First-principles data

Formula, Space group, Case, Theory, Remark, Result
cubic NiAl (nickel monoaluminide), No. 221, "Ru on one Ni site paired with O displaced from the center of a second, vacant Ni site, CsCl-type, 108-site supercell, r = 4.15 Å (lattice-site spacing 4.05 Å), sharing 1 host neighbour(s), O environment 4 Al, 1 Ni", r2SCAN meta-GGA, -, d_min(O-Al) 1.95 angstrom; O off-site displacement 1.15 angstrom
MoBr4* + Si* → MoBr3* + SiBr* at the Si-terminated (112) facet of tetragonal MoSi2 with 16.9 Si per nm² already preadsorbed, -, in-plane cell area 1.24 nm², rev-vdW-DF2, the layer has a lower arrangement that the search missed; the surface itself rearranges; the layer rearranges into a lower form than its reference, "Mo-Br bond length in the transition state (breaking bond) 2.69 angstrom; bromine-silicon distance in the activated complex (bond being formed) 2.92 angstrom; abs(ν_imag) at the TS, rigid slab 24 1/cm; net atomic Bader charges summed over the adsorbate in the transition state -0.82 e; zero-point energy correction to the forward activation energy 0.00 eV"
Mg diffusion along the Σ13 (320)[001] symmetric tilt grain boundary in fcc Cu, -, -, DFT (PBEsol), the same calculation in r2SCAN missed its lab check, "ΔE_seg (reference: most stable solute site in bulk Cu, negative = segregation favored) -0.75 eV"
amorphous In-Ga-Zn oxide (In:Ga:Zn = 2:1:3), -, "O atom (bonded to 1 In and 2 Ga; 3.46 Å from the defect) at an O vacancy (charge +2; the missing O was bonded to 2 In and 1 Zn; nearest metals In at 2.3 Å, In at 2.5 Å, Zn at 2.8 Å, Ga at 2.9 Å and Ga at 3.0 Å)", HSE06 on r2SCAN geometries, such values missed their lab check; a learned potential made the glass, nuclear quadrupole coupling constant C_Q of ¹⁷O 4.97 MHz
second intermediate in the cleavage of the Si–Ge bond of the SiGe cluster model SiH2(GeH3)-GeH3 by HF2⁻ in aqueous solution, -, "4 further explicit waters, etchant at 1 mol/L, associative path; at this point: with the bond broken and a new group on the center", ωB97M-V/SMD//B3LYP-D4, -, Si-Ge WBO (bond to leaving group) 0.07; IAO partial charge of the central Si 0.87 e; IAO charge on the leaving Ge -0.31 e; Wiberg bond index of the newly formed Si–F bond 0.53
CH3CH2I adsorbed on Mo(110) already carrying 10.7 O adatoms per square nanometre, -, in-plane cell area 1.12 nm², rev-vdW-DF2, the layer has a lower arrangement that the search missed, net Bader charge of the adsorbate 0.19 e; ΔWF on adsorption -1.14 eV; harmonic ν_max of the adsorbate 3077 1/cm
V_N–F complex near the Si3N4/polar GaN interface, -, "GaN(0001)/a-Si3N4, Ga face, interface 1, distance 3.4 Å into a-Si3N4", HSE06 hybrid DFT, one site in one model, "total spin magnetization in charge state 0 0.00 μB; nearest-neighbor distance of the F atom, to Si, charge state 0 1.640 angstrom; Q(F) from IAO analysis, charge state 0 -0.52 e"
tetragonal ordered AlSb0.5As0.5, No. 115, "Al-site C, alloy with ordered site occupancies", HSE06 hybrid DFT, this method missed its lab check, highest stable defect charge state 1 e; lowest value of q among the stable charge states -1 e
reaction NiCl2* + Si* → NiCl* + SiCl* on Ni/Si-terminated NiSi(111) precovered with 2.6 Si per nm², -, in-plane cell area 1.16 nm², harmonic transition-state theory on optB88-vdW//rev-vdW-DF2, "the same calculation in rev-vdW-DF2 missed its lab check on clean surfaces' barriers; it may split as it lands; may be too fast, as any rise to the separated fragments isn't counted", log10 of the forward reaction rate per site in s⁻¹ at unit coverages and 200 °C 8.2; log10 of the forward reaction rate per site in s⁻¹ at unit coverages and 300 °C 8.9; log10 of the forward reaction rate per site in s⁻¹ at unit coverages and 400 °C 9.5
the reaction ScBr3(g) + 5/2 SiH2Cl2(g) → ScSi(s) + 3/2 SiBr2(g) + 5 HCl(g), -, -, r2SCAN+rVV10//rev-vdW-DF2, "this method missed its lab check, putting depositions too far uphill", "electronic energy change of the reaction, ΔE 6.91 eV; thermodynamic driving force as ΔG of reaction at 200 °C, each gas at 1 bar 5.03 eV; thermodynamic driving force as ΔG of reaction at 300 °C, each gas at 1 bar 4.66 eV; thermodynamic driving force as ΔG of reaction at 400 °C, each gas at 1 bar 4.30 eV"
Al/Ru-terminated RuAl(110): AlH(N(CH3)2)* -> AlH* + N(CH3)2*, -, -, rev-vdW-DF2, -, "Al-N bond length in the transition state (breaking bond) 2.34 angstrom; abs(ν_imag) at the TS, rigid slab 181 1/cm; net atomic Bader charges summed over the adsorbate in the transition state 0.20 e; zero-point energy correction to the forward activation energy -0.04 eV"
bare W(100) slab, -, "one impact of a neutral 25 eV He atom, normal incidence, impact parameters 1.45 Å to top-layer W and 1.35 Å to W at depth 1.5 Å, slab at 0 K, depth measured from the topmost host atom, positive inward", r2SCAN molecular dynamics, "the total energy wasn't well conserved; one trajectory, not a mean", projectile KE after 0.4 fs 24.96 eV; projectile KE after 2.2 fs 24.86 eV; projectile KE after 4.1 fs 24.60 eV; projectile KE after 6 fs 24.00 eV; projectile KE after 8 fs 22.13 eV; projectile KE after 10 fs 19.82 eV
N_O point defect close to the interface of amorphous HfO2 on amorphous In3GaZn2O8, -, 2.6 Å from interface 1 on the amorphous In3GaZn2O8 side, r2SCAN meta-GGA, one site in one model; a metastable level in HSE06; the glass itself may hold the carrier; includes a wider rearrangement of the stack; its depth differs with its charge; the same calculation in HSE06 missed its lab check, thermodynamic charge-state transition energy (+4/+3) measured from the valence band top of amorphous In3GaZn2O8 1.12 eV
hydroxyl-terminated wurtzite ZnO(0001) with bridging OH at a surface density of 5.6 nm⁻², -, "C atom (bonded to 3 H and C) of intact adsorbed EtSH, 0.92 nm⁻² coverage", r2SCAN ΔSCF on r2SCAN+rVV10 geometries, "not checked against measurements; the slab has an unscreened polarization field; at best metastable, as a reacted form is lower; a bond of the surface opens", binding-energy shift of the C 1s photoelectron peak relative to C attached to 3 H and one C in gaseous ethanethiol -1.96 eV; initial-state part of the C 1s shift (relative to C bonded to 3 H and C in gaseous EtSH) -0.53 eV; final-state (screening) part of the C 1s shift (relative to C bonded to 3 H and C in gaseous EtSH) -1.43 eV
aqueous cleavage of the Si-C bond of Si(OH)F2-CH2SiH3 (a cluster model of SiC or SiCO) by water (helped by NH3), -, "associative pathway, 3 additional explicit waters, etchant concentration 1 mol/L", r2SCAN-D4/SMD//B3LYP-D4, this method missed its lab check; the change with temperature is unreliable, lg(k/s⁻¹) per bond from Eyring theory at 80 °C and c(etchant) = 1 mol/L -6.2
β-Si3N4(0001) surface terminated with 6.0 NH2 and 6.0 NH per nm², -, "band of the bend of NH bonded to two Si (the higher in wavenumber of 2 such; one mode per cell) at the reacting site before the step N-MoF5* + N2H4 → N-MoF4(NHNH2)* + HF (earlier: MoF6 binds at N-H and loses F as HF; one surface proton had also moved), in-plane cell area of 1.5 nm²", rev-vdW-DF2, not checked against measurements, out-of-plane IR intensity per cell 5.2 km/mol
monoclinic HfO2, P21/c, "Y on Hf's site next to interstitial Li, charge 0, atom: Li with 5 O at 1.82 to 2.15 Å and 3 Hf at 2.43 to 2.85 Å, part of the defect", HSE06 ΔSCF on r2SCAN geometries, "such values missed their lab check, which had only other elements", Li 1s core-level binding energy shift relative to substitutional Li on the Hf site in charge state -3 0.82 eV
Ca-Ge co-doped wurtzite GaN with 4.17% Ca and 4.17% Ge on the cation sites, -, "zero stress, single Ga44Ca2Ge2N48 SQS, lowest-energy unconstrained switching path found, 48 f.u. reversed", r2SCAN+rVV10, -, transition-state cell volume normalised by the number of cation sites 23.59 Å^3; saddle-point c/a ratio 1.646; calculated energy band gap (at the transition state) 2.07 eV
cubic BN (boron nitride), No. 216, "Mo at an interstitial site, charge state q = 0", DFT (PBEsol), "from a small supercell, whose images affect the defect strongly", molybdenum–nitrogen distance for the 3 closest nitrogen neighbors 2.03 angstrom; Mo–N stretching force constant for the 3 nearest N neighbors 19.2 eV/Å²; 4th to 6th shortest Mo–N interatomic distance 2.06 angstrom; Mo–N stretching force constant for the 4th to 6th nearest N atoms 18.6 eV/Å²
monolayer of MgCl2 stacked on an identically oriented PtS2 monolayer in the AbC BcA arrangement, -, "stacking sequence read from the bottom up, capital letters denote anions, lattice-matched by strain", r2SCAN+rVV10, not checked against measurements, ΔE relative to AbC AbC stacking -1.14 meV per unit cell; distance from the top atomic plane of the lower layer to the bottom atomic plane of the upper layer 3.139 angstrom; electrostatic potential jump from the vacuum below to the vacuum above 127.2 mV; in-plane rigid-layer mode frequency 18.5 1/cm; layer-breathing mode (LBM) frequency for rigid layers 36.7 1/cm; interlayer charge transfer (electrons moved from the lower to the upper layer) -3.36 ×10¹² cm⁻²
decomposition of surface-bound CH3CH2I to surface-bound CH3CHI and H on Rh(111) with 9.9 coadsorbed CO per nm², -, in-plane cell area 1.01 nm², harmonic transition-state theory on RPBE//rev-vdW-DF2, "the layer rearranges into a higher form than its reference, and a lower one may exist; an adsorbed state may be short-lived", "lg(k_rev/s⁻¹) at 300 °C, site-normalised, unit coverages 10.4"
RuH(PF3) adsorbed on Ru/Si-terminated CsCl-type RuSi(110) precovered with 12.3 Si per nm², -, 0.97 nm² cell, RPBE//rev-vdW-DF2, the same calculation in rev-vdW-DF2 missed its lab check on clean surfaces; the surface itself rearranges, "formation energy referenced to solid Ru and gas-phase HF, PH3 and H2 -2.41 eV; weakening of adsorption relative to the clean surface (positive if weaker) -1.31 eV"
GeH(NH2)3 + NH3 → Ge(NH2)4 + H2 protolysis transition state in the gas phase, -, singlet PES, ωB97X-D3(BJ), -, H···H distance (forming bond) 1.19 angstrom; Mayer bond index of the incipient H–H bond 0.47
"breaking of the Si–O bond of Si(OH)2–O by HF accompanied by HCl in aqueous solution, in the Si(OH)2O(SiH2O)2 ring representing strained SiO2", -, associative route in 1 M pre-associated etchant with 3 extra explicit solvent waters, B3LYP-D4/C-PCM, this method missed its lab check, G(top) − G(bottom) at 25 °C for the two points that set the ωB97M-V barrier 60.8 kJ/mol